| Compound | Space group | Case | Method | Remark | Result |
|---|---|---|---|---|---|
| InGaZnO₄ in the amorphous phase | - | O atom (of a hydroxyl; neighbours Zn at 1.96 Å (which has 4 O), Ga at 2.08 Å (5 O), Zn at 2.31 Å (5 O); H at 0.970 Å; 0.97 Å from the defect) at interstitial H (charge -1; as a hydroxyl; nearest metals Zn at 2.4 Å, Ga at 2.4 Å, Zn at 2.7 Å, In at 3.1 Å and In at 3.3 Å) | r2SCAN ΔSCF | a learned potential made the glass; metals trap two of the electrons, and in HSE06 such forms are almost never as stable as charge +1; includes a lasting rearrangement of the glass; without the cell's charged background, about 0.2 eV higher per unit of positive charge | O 1s binding energy relative to the average for oxygen in the defect-free film 1.46 eV |
| Br adatom on clean TiN(100) | - | surface coverage 0.86 /nm² | r2SCAN+rVV10 | - | d_min(Br_ads-Ti_surf) 2.54 Å |
| Cu_Si at the Σ11 (113)[11̄0] symmetric tilt grain boundary in CaF2-type NiSi₂ | - | areal solute density 1/0.72 nm⁻² | r2SCAN | not checked against measurements | change in ideal work of separation per segregant atom, Rice-Wang thermodynamic model, segregant at its most favourable site on either fracture surface (negative if embrittling) 0.69 eV; solute-induced change in work of separation, with the solute at its most stable site on either fracture surface 0.15 J/m^2; energy to transfer the solute from a substitutional site in bulk NiSi₂ to its most stable site on either fracture surface 1.01 eV |
| reactant complex of the gas-phase ligand exchange Al(CH3CH(CH3)O)(CH3)2 + SiH2Cl2 → Al(CH3)2Cl + SiH2ClOCH(CH3)2 | - | 2S+1 = 1 | ωB97X-D3(BJ) | - | Al–O separation for the bond that undergoes scission in the reaction 1.89 Å; Al–O Mayer BO (bond cleaved in the reaction) 0.52; Si–Cl separation for the bond that undergoes scission in the reaction 2.05 Å; Si–Cl Mayer BO (bond cleaved in the reaction) 1.17; Al–Cl separation for the bond created by the reaction 3.70 Å; Mayer bond order of the new Al–Cl bond made by the reaction 0.02 |
| silicon carbide | No. 216 | antisite defect Si_C in the Si-type core of the 90° Lomer dislocation, Burgers vector 1/2⟨110⟩, line along ⟨110⟩, glide plane (001), core structure: 5/7 ring, one defect per 12.3 Å of line | r2SCAN | the crystal between the cell's cores is strongly sheared | shortest interatomic distance from Si in the bulk crystal (charge state 0) 2.15 Å; Löwdin charge of Si in the bulk, charge state 0 -0.18 e; ΔV_rel (bulk, q = 0) 15.8 Å^3 |
| tetragonal (P42/nmc) HfO₂ supercell with 6.25 La atoms per 100 cation sites and 1.56 compensating vacancies per 100 O sites, with the dopants filling consecutive cation planes stacked along [001] of the polar phase | - | σ = 0, Hf₃₀La₂O₆₃ supercell | HSE06 on r2SCAN+rVV10 geometries | not checked against measurements; the tetragonal cell is distorted, and is tetragonal only on average | computed band gap (counting any defect levels) 5.8 eV |
| N vacancy with added 2 H near the interface of Si3N4 on Si(001) | - | Si side of interface 1, d = 0.1 Å | HSE06 | one site in one model; not checked against measurements | energy released on binding 2 free H atoms at constant charge +1 6.24 eV; energy released on binding 2 free H atoms at constant charge 0 6.10 eV; energy released on binding 2 free H atoms at constant charge -1 5.68 eV; binding energy (positive if bound) relative to 2 free H atoms (Fermi level at the VBM of Si) 6.24 eV; binding energy (positive if bound) relative to 2 free H atoms (Fermi level at mid-gap of Si) 6.10 eV; binding energy (positive if bound) relative to 2 free H atoms (Fermi level at the CBM of Si) 5.78 eV |
| SiO₂(101) (α-cristobalite, single SiOH: 4.9 nm⁻²) | - | Mo atom (in C8H18MoN2; bonded to 2 N, and to O of the surface) of the adsorbed product of the step O-Mo(NtBu)2(NMe2)* + H → O-Mo(NtBu)2* + HNMe2 (earlier: Mo(NtBu)2(NMe2)2 binds at O-H and loses NMe2 as HNMe2), at a coverage of 0.61/nm² | r2SCAN on r2SCAN+rVV10 geometries | the product may have lower forms | Bader atomic charge q(Mo) in the electronic ground state 1.97 e; Bader charge of Mo with the core hole (hole charge included) 1.79 e; ground-state μ_spin(Mo) 0.84 μ_B; Mo local spin moment in the core-ionized state 0.91 μ_B; number of electrons gained by the adsorbate on core-hole formation from Bader analysis, which overestimates the charge transfer 0.27 |
| silicon | - | interstitial Sc, charge +2, spin 1/2, about C3v symmetry, nucleus: Si with 4 Si at 2.36 Å, 4.53 Å from the atom with the most spin, mean of 3 alike | PBEsol on HSE06 geometries | - | Voronoi atomic spin population ρ 0.006 electrons |
| Cl⁻ formation from gaseous MoCl(NH₂) by electron-induced ion-pair dissociation, leaving Mo(NH₂)⁺ | - | - | r2SCAN-D4//ωB97X-D3(BJ) | not checked against measurements | thermochemical threshold at 0 K 7.67 eV |
| CH₂NH₂ dissociation into CH₂ and NH₂ on the Si-terminated (011) surface of IrSi (lattice axes b < a < c) | - | - | harmonic transition-state theory on rev-vdW-DF2 | this method missed its lab check on barriers | 200 °C forward rate constant, log10(k/s⁻¹) 6.8; 300 °C forward rate constant, log10(k/s⁻¹) 8.0; 400 °C forward rate constant, log10(k/s⁻¹) 8.8; log₁₀(k_−1/s⁻¹), reverse step, per site with θ = 1 for each reacting adsorbate, T = 300 °C 2.3 |
| gas-phase reaction Ta(NtBu)(NEt2)3 + H2 → Ta(NtBu)H(NEt2)2 + HNEt2 | - | - | transition-state theory on ωB97M(2)//PBE0-D3(BJ) | not checked against measurements | log10(k_obs/s⁻¹) under pseudo-first-order conditions, 100 Pa co-reactant, 200 °C -8.6; log10(k_obs/s⁻¹) under pseudo-first-order conditions, 100 Pa co-reactant, 300 °C -6.5; log10(k_obs/s⁻¹) under pseudo-first-order conditions, 100 Pa co-reactant, 400 °C -5.0 |
| 6-cation-layer unsupported (112) slab of anatase TiO₂ (space group I41/amd) | - | surface loading of 4 H₂O for every 29 Å² of each face | one-shot HSE06 on r2SCAN+rVV10 orbitals and geometries | not checked against measurements; some molecules are loosely bound and turn easily; sensitive to the arrangement of H; the k-mesh can miss a band edge | average ionization potential of the two surfaces 8.00 eV |
| polar orthorhombic ZrO₂ with Ce substituting for 3.12% of the cations | - | 0 GPa, Zr₃₁CeO₆₄ quasirandom supercell, single configuration, single domain, 1-axis on the long axis, 3-axis on the polarization vector as defined from cubic fluorite | r2SCAN+rVV10 | not checked against measurements | piezoelectric stress coefficient e33 -1.73 C/m²; piezoelectric stress coefficient e31 -1.66 C/m²; piezoelectric stress coefficient e32 -1.92 C/m²; piezoelectric stress coefficient e15 -0.24 C/m²; piezoelectric stress coefficient e24 0.73 C/m² |
| dissociation of adsorbed MoOCl₃ into adsorbed MoCl₃ and O on Mo/N-terminated β-Mo₂N(001) | - | - | rev-vdW-DF2 | this method puts whole depositions too far uphill | reaction energy relative to isolated adsorbed species, without coadsorbate interactions 0.98 eV |
| gas-phase protolysis Ir(EtCp)(chd) + HCl → Ir(chd)Cl + EtCpH | - | EtCpH: 1-ethylcyclopentadiene, chd: 1,3-cyclohexadiene | ωB97M-V//ωB97X-D3(BJ) | - | Eckart κ(T) for the highest transition state at T = 100 °C 1; Eckart κ(T) for the highest transition state at T = 200 °C 1; Eckart κ(T) for the highest transition state at T = 300 °C 1; Eckart κ(T) for the highest transition state at T = 400 °C 1 |